Calculated properties

1. NaMg2AlSeS3 [#8], ε_biax = +2% in the (010) plane, all other strains zero: HSE calculated band gap 3.90 eV